When a freestanding sheet of ordered GaTe0.5Se0.5 (P6_3mc, #186) (3-layer) is calculated with r2SCAN+D3(BJ) (remark: doubtful), the ionization potential is 4.65 eV.
We ran r2SCAN meta-GGA on an InBAlAs3(100) slab (Imm2, #44) (7.6 Å thick layer) and found that its ionization potential is 4.60 eV.
When a Nb2O5(010) slab (Pmmn, #59) (12.9 Å thick layer) is calculated with DFT-LDA, the ionization potential is 6.02 eV. Experiment gives Nb2O5 (phase not stated) an ionisation energy of 7.79 eV.
We ran DFT (PBE) on an ordered Si0.5Ge0.5(11-20) slab (R-3m, #166) (H-passivated thin film, t = 5.9 Å) and found that its ionization potential is 4.76 eV.
When the (100) surface of PbCdSe2 (Pmn21) (4.0 Å film) is calculated with r2SCAN meta-GGA, the ionization potential is 5.33 eV.
When a freestanding sheet of ZrSSe (P3m1, #156) (1L) is calculated with HSE06@PBE, the ionization potential is 6.24 eV.
We ran DFT-LDA on a R8 Ge(11-20) slab (H-passivated thin film, t = 12.5 Å) and found that its ionization potential is 4.50 eV.
When a sheet of Sb2Te3 is calculated with DFT (PBE), the ionization potential is 5.01 eV.
We ran vdW-DF2 on the (101) surface of Ba3In2O6 (I4/mmm) (8.2 Å film) and found that its ionization potential is 4.60 eV.
We ran DFT (PBEsol) on a neutral Te vacancy in a sheet of Al2TeSe (36-atom cell) (remark: doubtful) and found that its ionization potential is 5.35 eV.
When a CaZnBiF(100) slab (P4/nmm, #129) (8.4 Å thick layer) is calculated with DFT (PBEsol), the ionization potential is 2.73 eV.
When a freestanding sheet of BiSbTe3 (C2/m, #12) (2-layer) is calculated with PBE+D3(BJ), the ionization potential is 4.81 eV.
When a Ca2VN3(001) slab (C2/c, #15) (17.2 Å thick layer) is calculated with DFT (PBEsol), the ionization potential is 4.54 eV.
We ran DFT (PBEsol) on an ordered In0.4Ga0.6As(100) slab (C2, #5) (18.5 Å thick layer) and found that its ionization potential is 4.77 eV.
When a freestanding sheet of GeBi2Te4 (R-3m, #166) (2-layer) is calculated with r2SCAN+rVV10, the ionization potential is 5.04 eV.
We ran DFT (PBEsol) on a (11-20) film of InGaNAs (about 7 Å thick (on the ordered crystal's own axes)) and found that its ionization potential is 4.55 eV.
We ran PBE0@PBE on a freestanding sheet of SnSO4 and found that its ionization potential is 9.14 eV.
We ran r2SCAN meta-GGA on an ordered AlP0.25As0.75(010) slab (Cm, #8) (9.9 Å thick layer) and found that its ionization potential is 5.78 eV.
When a ZnSiN2(11-20) slab (R3m, #160) (7.7 Å thick layer) is calculated with DFT (PBE), the ionization potential is 5.52 eV.
When the (010) surface of SnSiO4 (Cmmm) (9.7 Å film) is calculated with HSE06@PBE, the ionization potential is 8.30 eV.
When a freestanding sheet of SnSb2Te4 (R-3m, #166) (1L) is calculated with r2SCAN+rVV10, the ionization potential is 4.99 eV.
We ran DFT (PBEsol) on a chalcopyrite AgAlSe2(110) slab (I-42d, #122) (6.3 Å thick layer) and found that its ionization potential is 5.84 eV.
When a (11-20) film of In2PSb (about 9 Å thick ({110} on the underlying cubic axes)) is calculated with revPBE+D3(BJ), the ionization potential is 4.77 eV.
We ran PBE+D3 on an In2GaP3(11-20) slab (P3m1, #156) (8.1 Å thick layer) and found that its ionization potential is 5.22 eV.
We ran DFT (PBEsol) on an AlBN2(11-20) slab (P3m1, #156) (7.1 Å thick layer) and found that its ionization potential is 5.02 eV.
We ran DFT (PBEsol) on the (0001) surface of beta-Ge3N4 (P63/m) (7.7 Å film) and found that its ionization potential is 5.98 eV.
When a neutral missing Se atom (VSe) in a sheet of ordered GaSe0.5S0.5 (48-atom simulation cell) is calculated with DFT-LDA, the ionization potential is 5.72 eV.
When an ordered Ga0.4In0.6As(11-20) slab (R3m, #160) (8.4 Å thick layer) is calculated with DFT-LDA, the ionization potential is 5.08 eV.
We ran DFT (PBEsol) on the (001) surface of GeSiO4 (P21/c) (4.7 Å film) and found that its ionization potential is 8.29 eV.
We ran AM05 on the (001) surface of Al4GeO8 (C2/m) (15.2 Å film) and found that its ionization potential is 6.62 eV.
When an ordered In0.2Ga0.8As(100) slab (I-4, #82) (9.1 Å thick layer) is calculated with DFT (PBEsol), the ionization potential is 4.99 eV.
When a TiSiO4(001) slab (P2_1, #4) (4.8 Å thick layer) is calculated with AM05, the ionization potential is 6.20 eV.